DFT results

substitutional Ta on the Mo site next to Te vacancy in freestanding 2H-MoTe2 monolayer by rev-vdW-DF2 (remark: not checked against measurements) => formation energy when neutral (from bcc Ta, bcc Mo and solid Te) 2.19 eV
interstitial O at the coincidence interface of tetragonal MoSi2(110) with Ti(0001), most stable solute site, one solute atom every 0.71 nm², 4:9 match of surface cells, rotated 0.1°, Ti strained 2.8% and 2.5% in-plane by DFT-r2SCAN (remark: an idealized interface, with no sites tried inside the Ti) => closest O-Ti separation at the solute atom 1.90 Å, oxygen solute atomic volume from Voronoi analysis 10.9 Å3
diamond cubic Si in Fd-3m, Sc on Si's site, net spin 1 μB at charge 0 and 0 μB at charge -1 by HISS (remark: such values missed their lab check) => photon energy of vertical emission on electron capture at charge 0, if radiative 0.70 eV, vertical optical ionization energy, electron to the conduction band, initial charge state -1 1.20 eV, vertical optical emission energy, defect to valence band, charge -1 before capture 0.22 eV, E_abs for hole photoemission to the valence band from q = 0 (vertical) 0.72 eV
Pd2Be in I4/mmm, J ∥ [010] on (101), single crystal, Fuchs-Sondheimer-type diffuse surfaces with p = 0 by r²SCAN + a Boltzmann size-effect model (remark: not checked against measurements; its bulk resistivity comes from a calculation that missed its lab check) => ρ(295 K) of a square wire, w = h = 5 nm 15.0 μΩ·cm, ρ(295 K) of a square wire, w = h = 10 nm 9.10 μΩ·cm, ρ(295 K) of a square wire, w = h = 20 nm 6.02 μΩ·cm
cubic GaAs, hydrogen at an interstitial site, charge 0, spin 1/2, about C3v symmetry, nucleus: Ga with 4 As at 2.44 to 2.46 Å, 5.86 Å from the atom with the most spin, mean of 3 alike by PBEsol on HSE06 geometries (remark: this charge is never the stable one) => Voronoi spin population of the atom 0.014 electrons
the reaction cyclo[BBB]* → BBB* on Mo(110) by r²SCAN+rVV10//rev-vdW-DF2 (remark: not checked against measurements) => ΔE of reaction with adsorbates at infinite separation -0.98 eV
beta′-AgZn in Pm-3m by RPBE (remark: not checked against measurements) => G/A (ballistic) across (001) 0.886 ×10¹⁵ S/m², G/A (ballistic) across (110) 0.863 ×10¹⁵ S/m², G/A (ballistic) across (111) 0.914 ×10¹⁵ S/m², ⟨G/A⟩ in the ballistic limit, averaged over all plane normals 0.884 ×10¹⁵ S/m²
W(110), with half a layer of O in threefold hollows (2×1), etch step *W + *OH + HF(g) → *W-F + H2O(g) (HF turning OH into H2O; once the site has reacted with 1 HF), 1.13 nm² cell by RPBE//r²SCAN+rVV10 (remark: not checked against measurements) => adsorption energy of the reactant in the initial state, negative when bound -0.26 eV, energy change of reaction, separated reactants to products after desorption 0.08 eV, overall reaction energy at the most favorable site found, separated reactants to separated products 0.09 eV, ΔE from separated reactants to adsorbed products, prior to desorption -0.20 eV
bare amorphous InGaZnO4, surface Ga atom (bonded to 3 O, and to N of the adsorbate; 1.8 Å below the adsorbate-free surface's top heavy atom) beside intact adsorbed SiMe3(NHSiMe3), coverage 0.86 per nm² by r²SCAN on r²SCAN+rVV10 geometries (remark: one small patch, and a learned potential made the glass; a bond of the surface opens) => ground-state Bader charge of Ga 1.82 e, net Bader charge of the core-ionized gallium atom, core-hole charge included 2.18 e
aqueous In(OH)2(H2O)-NH2 + H3PO4 reaction (In–N cleavage, InN cluster model), pathway with the entering group first bound to the metal, at 1 M etchant with 3 more explicit waters by ωB97M-V/C-PCM//B3LYP-D4 (remark: this method missed its lab check; the metal has fewer neighbors than in many solids, so may react far more easily than its film; the metal may hold too few waters; ωB97M-V's barriers on metals are below measured ones) => activation free energy at 25 °C (largest rise from the reactants or any earlier minimum) 66.9 kJ mol⁻¹, log10 of the pseudo-first-order Eyring rate constant per bond in s⁻¹ at 25 °C and 1 mol/L etchant 1.1
gaseous Fe(PF3)4 by PBE0-D3(BJ) => electric dipole moment 1.43 D, HOMO level -7.38 eV, theoretical HOMO–LUMO gap 4.18 eV, ZPVE 112.6 kJ mol⁻¹, standard molar entropy S°_m(298 K) 628 J/(mol K), harmonic wavenumber of the most intense infrared absorption 904 cm^-1
CHICO* + O* → CICO* + OH* on Ru(0001) by optB88-vdW//rev-vdW-DF2 (remark: not checked against measurements) => ΔE of reaction with adsorbates at infinite separation 4.00 eV